DFT results

1. cubic Mg-Y-Pd compound MgYPd4 (space group F-43m, no. 216): HSEsol Poisson's ratio (Voigt–Reuss–Hill average) 0.332, speed of sound (longitudinal, polycrystalline) 4.882 km/s, speed of sound (shear waves, polycrystal) 2.449 km/s, θD^el 316.4 K
2. cubic CsLiSeO4 (space group F-43m, no. 216): AM05 Poisson's ratio (Voigt–Reuss–Hill average) 0.316, speed of sound (longitudinal, polycrystalline) 3.868 km/s, speed of sound (shear waves, polycrystal) 2.005 km/s, θD^el 246.8 K
3. cubic Ba-Au-Bi compound Ba2AuBi (space group Fm-3m, no. 225): DFT-r2SCAN Poisson's ratio (Voigt–Reuss–Hill average) 0.286, speed of sound (longitudinal, polycrystalline) 2.650 km/s, speed of sound (shear waves, polycrystal) 1.450 km/s, θD^el 145.3 K
4. cubic scandium zirconium carbide (ScZr3C) (space group Pm-3m, no. 221): DFT-PBEsol Poisson's ratio (Voigt–Reuss–Hill average) 0.278, speed of sound (longitudinal, polycrystalline) 6.095 km/s, speed of sound (shear waves, polycrystal) 3.379 km/s, θD^el 417.9 K
5. Ba2GaSbO6 (space group Fm-3m): HISS+SOC Poisson's ratio (Voigt–Reuss–Hill average) 0.269, speed of sound (longitudinal, polycrystalline) 6.463 km/s, speed of sound (shear waves, polycrystal) 3.633 km/s, θD^el 514.7 K
6. A15 Zr3Sn (space group Pm-3n, no. 223): DFT-PBEsol Poisson's ratio (Voigt–Reuss–Hill average) 0.330, speed of sound (longitudinal, polycrystalline) 4.726 km/s, speed of sound (shear waves, polycrystal) 2.382 km/s, θD^el 285.8 K
7. cubic titanium tantalum oxide (Ti3TaO) (space group Pm-3m, no. 221): DFT-PBEsol Poisson's ratio (Voigt–Reuss–Hill average) 0.330, speed of sound (longitudinal, polycrystalline) 5.862 km/s, speed of sound (shear waves, polycrystal) 2.951 km/s, θD^el 408.5 K
8. orthorhombic Zr-Ir-Rh-Ni compound ZrIrRhNi (space group Pmmm, no. 47): DFT-PBEsol Poisson's ratio (Voigt–Reuss–Hill average) 0.289, speed of sound (longitudinal, polycrystalline) 5.549 km/s, speed of sound (shear waves, polycrystal) 3.024 km/s, θD^el 413.5 K